Calculated properties

Calculations on the neutral O_i defect in selenium (P3121, #152) (27-atom supercell, referenced to the pure elements) with PBE+D3(BJ) yield an E_form of 0.06 eV. Calculations on the (010) surface of InGaAl2P4 (Cm) (7.9 Å film) with DFT (PBE) (remark: doubtful: it includes the strain energy of another functional's geometry) yield a surface energy per unit area of 0.74 J/m². Calculations on SnPb3O4 (I4mm, #107) with r2SCAN+rVV10 yield a cell volume per atom of 19.0 Å³/atom. With DFT (PBEsol), we obtain for the (11-20) surface plane of TiNbC (P3m1, #156) (film thickness 6.1 Å) a mean density of states in a window of roughly ±0.2 eV centred on EF of 0.848 states/eV per atom.